We ran transition-state theory on PBEsol with r2SCAN+rVV10's prefactor on a single iridium atom on the (100) face of gold (remark: the same calculation in r2SCAN+rVV10 missed its lab check on barriers; the adatom is metastable, as it's lower once it enters or rearranges the surface; functionals disagree on its spin; the prefactor is assumed, and may be tenfold off) and found that its rate per path of exchange with a surface atom (25 °C) is 8.5e+09 s⁻¹, its rate per path of exchange with a surface atom (100 °C) is 2.8e+10 s⁻¹ and its rate per path of exchange with a surface atom (250 °C) is 1.1e+11 s⁻¹.
We ran transition-state theory on r2SCAN+rVV10 on a single gold atom on the (100) face of niobium (remark: this method missed its lab check on barriers; the prefactor is assumed, and may be tenfold off) and found that its rate per path of exchange with a surface atom (25 °C) is 1.8e-08 s⁻¹, its rate per path of exchange with a surface atom (100 °C) is 0.00018 s⁻¹, its rate per path of exchange with a surface atom (250 °C) is 6.5 s⁻¹ and its rate per path of exchange with a surface atom (400 °C) is 2200 s⁻¹.
We ran transition-state theory on PBEsol on a single indium atom on the (110) face of rhodium (remark: the same calculation in r2SCAN+rVV10 missed its lab check on barriers; the prefactor is assumed, and may be tenfold off) and found that its rate per path of exchange with a surface atom (25 °C) is 0.00073 s⁻¹, its rate per path of exchange with a surface atom (100 °C) is 0.89 s⁻¹, its rate per path of exchange with a surface atom (250 °C) is 3000 s⁻¹ and its rate per path of exchange with a surface atom (400 °C) is 270000 s⁻¹.
When a single Co adatom on Ru(0001) with In in a quarter of its top layer is calculated with transition-state theory on r2SCAN+rVV10 with PBEsol's prefactor (remark: not checked against measurements; the slab's magnetism may be an artefact; the added element's arrangement is assumed; the prefactor is assumed, and may be tenfold off), the rate per path of exchange with a surface atom (25 °C) is 6.8e-17 s⁻¹, the rate per path of exchange with a surface atom (100 °C) is 4.1e-11 s⁻¹, the rate per path of exchange with a surface atom (250 °C) is 0.00016 s⁻¹ and the rate per path of exchange with a surface atom (400 °C) is 0.70 s⁻¹.
When a single rhenium atom on the (111) face of aluminum is calculated with transition-state theory on r2SCAN+rVV10 (remark: this method missed its lab check on barriers; the adatom is metastable, as it's lower once it enters or rearranges the surface; functionals disagree on its spin; the prefactor is assumed, and may be tenfold off; only a scale, as the barrier is under 3 kT), the rate per path of exchange with a surface atom (250 °C) is 1.2e+12 s⁻¹ and the rate per path of exchange with a surface atom (400 °C) is 2.5e+12 s⁻¹.
We ran transition-state theory on PBEsol with r2SCAN+rVV10's prefactor on a single Re adatom on Cu(110) (remark: the same calculation in r2SCAN+rVV10 missed its lab check on barriers; the adatom is metastable, as it's lower once it enters or rearranges the surface; functionals disagree on its spin; the prefactor is assumed, and may be tenfold off) and found that its rate per path of exchange with a surface atom (25 °C) is 1.3e+10 s⁻¹, its rate per path of exchange with a surface atom (100 °C) is 3.9e+10 s⁻¹ and its rate per path of exchange with a surface atom (250 °C) is 1.4e+11 s⁻¹.
When a single vanadium atom on the (100) face of palladium is calculated with transition-state theory on r2SCAN+rVV10 with PBEsol's prefactor (remark: this method missed its lab check on barriers; the adatom is metastable, as it's lower once it enters or rearranges the surface; the slab's magnetism may be an artefact; the prefactor is assumed, and may be tenfold off; only a scale, as the barrier is under 3 kT), the rate per path of exchange with a surface atom (100 °C) is 5.6e+11 s⁻¹, the rate per path of exchange with a surface atom (250 °C) is 1.1e+12 s⁻¹ and the rate per path of exchange with a surface atom (400 °C) is 1.7e+12 s⁻¹.
We ran transition-state theory on RPBE with r2SCAN+rVV10's prefactor on a single vanadium atom on the (111) face of platinum (remark: the same calculation in r2SCAN+rVV10 missed its lab check on barriers; functionals disagree on its spin; the prefactor is assumed, and may be tenfold off) and found that its rate per path of exchange with a surface atom (25 °C) is 0.00012 s⁻¹, its rate per path of exchange with a surface atom (100 °C) is 0.24 s⁻¹, its rate per path of exchange with a surface atom (250 °C) is 1400 s⁻¹ and its rate per path of exchange with a surface atom (400 °C) is 170000 s⁻¹.
We ran transition-state theory on RPBE with r2SCAN+rVV10's prefactor on a single Co adatom on the Mo_0.75Pt_0.25 top layer of Mo(110) (remark: not checked against measurements; functionals disagree on its spin; the added element's arrangement is assumed; the prefactor is assumed, and may be tenfold off) and found that its rate per path of exchange with a surface atom (25 °C) is 5.1 s⁻¹, its rate per path of exchange with a surface atom (100 °C) is 1400 s⁻¹, its rate per path of exchange with a surface atom (250 °C) is 790000 s⁻¹ and its rate per path of exchange with a surface atom (400 °C) is 2.7e+07 s⁻¹.
When a single rhodium atom on the (100) face of tungsten is calculated with transition-state theory on RPBE with r2SCAN+rVV10's prefactor (remark: the same calculation in r2SCAN+rVV10 missed its lab check on barriers; the prefactor is assumed, and may be tenfold off), the rate per path of exchange with a surface atom (25 °C) is 1.5e-12 s⁻¹, the rate per path of exchange with a surface atom (100 °C) is 1.1e-07 s⁻¹, the rate per path of exchange with a surface atom (250 °C) is 0.035 s⁻¹ and the rate per path of exchange with a surface atom (400 °C) is 40 s⁻¹.
When a single W adatom on Ta(110) with Ag in a quarter of its top layer is calculated with transition-state theory on r2SCAN+rVV10 (remark: not checked against measurements; the added element's arrangement is assumed; the prefactor is assumed, and may be tenfold off), the rate per path of exchange with a surface atom (25 °C) is 3.8 s⁻¹, the rate per path of exchange with a surface atom (100 °C) is 940 s⁻¹, the rate per path of exchange with a surface atom (250 °C) is 500000 s⁻¹ and the rate per path of exchange with a surface atom (400 °C) is 1.6e+07 s⁻¹.
When a single antimony atom on the (100) face of silver is calculated with transition-state theory on PBEsol with r2SCAN+rVV10's prefactor (remark: the same calculation in r2SCAN+rVV10 missed its lab check on barriers; the prefactor is assumed, and may be tenfold off), the rate per path of exchange with a surface atom (25 °C) is 0.95 s⁻¹, the rate per path of exchange with a surface atom (100 °C) is 290 s⁻¹, the rate per path of exchange with a surface atom (250 °C) is 200000 s⁻¹ and the rate per path of exchange with a surface atom (400 °C) is 7.5e+06 s⁻¹.